Computed values

## α-cristobalite SiO2(101) surface with 4.9 single silanol groups per nm², O atom (in CHCl2HfO2; bonded to C and Hf; one of 2 alike) of the adsorbed product of the step O-HfCl3* + HCOOH → O-HfCl2(O2CH)* + HCl (earlier: HfCl4 binds at O-H and loses Cl as HCl), adsorbed at a surface density of 0.61 × 10¹⁴ per cm²
r2SCAN on r2SCAN+rVV10 geometries results
remark: the product may have lower forms
Bader charge of O (ground state): -1.22 e
Bader charge of O (with the core hole, counting its charge): -0.69 e
adsorbate's gain of Bader electrons with the core hole (which overstates the charge transfer): 0.14
range of the initial-state O 1s shifts over the like atoms (highest less lowest): 0.27 eV

## hydroxylated (-111) face of monoclinic-phase HfO2 bearing 2.3 terminal and 2.3 bridging OH groups per square nanometer, O atom (bonded to C, and to Hf of the surface) of intact adsorbed butanal, adsorbed at a surface density of 0.76 × 10¹⁴ per cm²
r2SCAN on r2SCAN+rVV10 geometries results
remark: a bond of the surface opens
Bader charge of O (ground state): -1.25 e
Bader charge of O (with the core hole, counting its charge): -0.72 e
adsorbate's gain of Bader electrons with the core hole (which overstates the charge transfer): 0.33